Formula	Space group	Theory	Result
Na2MgS2	Ibam	r2SCAN shifted to the HSE06 gap	n (E ∥ a, λ = 589 nm) 1.98; refractive index along the b axis at 589 nm 1.93; refractive index at 589 nm for light polarized along c 2.00
Tl2Ag2USe4	C2/m	r2SCAN+rVV10 shifted to the HSE06 gap	589 nm index of refraction with vibration direction approximately normal to (100) 3.14; refractive index (589 nm, 7° from c) 3.36; refractive index along the b axis at 589 nm 3.49
Cs₂CuF₄	No. 139	r2SCAN shifted to the HSE06 gap	no(589 nm) 1.44; refractive index at 589 nm for light polarized along c 1.42
vanadium pentafluoride	No. 62	r2SCAN+rVV10 shifted to the HSE06 gap	n (E ∥ a, λ = 589 nm) 1.75; refractive index along the b axis at 589 nm 1.77; refractive index at 589 nm for light polarized along c 1.84
C₂₄H₄₀O₆	No. 2	r2SCAN+rVV10 shifted to the HSE06 gap	refractive index at 589 nm for light polarized at 25° to a 1.57; refractive index (589 nm, 58° from c) 1.59; refractive index (589 nm, 39° from c) 1.64
ThCN	No. 12	r2SCAN shifted to the HSE06 gap	refractive index along the b axis at 589 nm 2.55; refractive index at 589 nm for light polarized at 26° to a 2.56; refractive index (589 nm, 21° from c) 2.78
CsDy₂Ag₃Te₅	No. 63	r2SCAN+rVV10 shifted to the HSE06 gap	n (E ∥ a, λ = 589 nm) 3.51; refractive index along the b axis at 589 nm 3.41; refractive index at 589 nm for light polarized along c 3.63
NaCo₃(HPO₄)₂(PO₄)	No. 15	r2SCAN+U shifted to the HSE06 gap	refractive index (589 nm, 39° from c) 1.69; refractive index at 589 nm for light polarized at 15° to a 1.70; refractive index along the b axis at 589 nm 1.73
CaNiGe₂O₆	No. 14	r2SCAN+U shifted to the HSE06 gap	index of refraction at 589 nm for light polarized perpendicular to the ab-plane 1.86; refractive index along the b axis at 589 nm 1.86; n (E ∥ a, λ = 589 nm) 1.89
Pt₃IrO₈	No. 186	r2SCAN shifted to the HSE06 gap	no(589 nm) 2.55; refractive index at 589 nm for light polarized along c 2.10
CuMnBr₃	No. 11	r2SCAN+U+rVV10 shifted to the HSE06 gap	refractive index at 589 nm for light polarized at 22° to a 2.05; refractive index along the b axis at 589 nm 2.06; refractive index (589 nm, 20° from c) 2.09
KAuZrTe₃	No. 11	r2SCAN shifted to the HSE06 gap + SOC	refractive index at 589 nm for light polarized at 6° to a 3.29; refractive index along the b axis at 589 nm 3.42; n(589 nm) nearly ⊥ ab 3.97
Pa₂O₄S	No. 166	r2SCAN shifted to the HSE06 gap + SOC	no(589 nm) 3.25; refractive index at 589 nm for light polarized along c 3.20
Pr₂SnI₂	No. 164	r2SCAN+rVV10 shifted to the HSE06 gap	no(589 nm) 1.58; refractive index at 589 nm for light polarized along c 3.08
SrCrO(AsO4)	C2/c	r2SCAN+U shifted to the HSE06 gap	589 nm index of refraction with vibration direction approximately normal to (100) 1.86; refractive index along the b axis at 589 nm 1.90; refractive index (589 nm, 8° from c) 2.03
ordered W₀.₇₅Mo₀.₂₅SeS	No. 156	r2SCAN shifted to the HSE06 gap + SOC	no(589 nm) 4.67; refractive index at 589 nm for light polarized along c 3.21
Th(NO₃)₂(OH)₂·2H₂O	No. 15	r2SCAN+rVV10 shifted to the HSE06 gap	n(589 nm) nearly ⊥ ab 1.60; refractive index along the b axis at 589 nm 1.77; refractive index at 589 nm for light polarized at 4° to a 1.79
NH₄In(C₂O₄)₂·2H₂O	No. 180	r2SCAN+rVV10 shifted to the HSE06 gap	no(589 nm) 1.56; refractive index at 589 nm for light polarized along c 1.51
Cs4GeSiS6	Cm	r2SCAN+rVV10 shifted to the HSE06 gap	refractive index along the b axis at 589 nm 1.91; refractive index at 589 nm for light polarized at 19° to a 2.01; refractive index (589 nm, 54° from c) 2.03
PbAtBr₂	No. 12	r2SCAN shifted to the HSE06 gap + SOC	refractive index along the b axis at 589 nm 2.24; refractive index at 589 nm for light polarized at 28° to a 2.38; refractive index (589 nm, 48° from c) 3.12
La[B(OH)₄](SO₄)·H₂O	No. 2	r2SCAN+rVV10 shifted to the HSE06 gap	refractive index (589 nm, 33° from c) 1.57; refractive index at 589 nm for light polarized at 37° to b 1.59; refractive index at 589 nm for light polarized at 24° to a 1.60
Ba₄Sb₄Se₁₁	No. 58	r2SCAN+rVV10 shifted to the HSE06 gap	n (E ∥ a, λ = 589 nm) 3.83; refractive index along the b axis at 589 nm 3.48; refractive index at 589 nm for light polarized along c 4.14
SrH4P2O6	P-1	r2SCAN+rVV10 shifted to the HSE06 gap	refractive index (589 nm, 53° from c) 1.57; refractive index (589 nm, 43° from c) 1.61; refractive index at 589 nm for light polarized at 25° to b 1.63
MnHfBr₆	No. 163	r2SCAN+U+rVV10 shifted to the HSE06 gap	no(589 nm) 2.10; refractive index at 589 nm for light polarized along c 2.06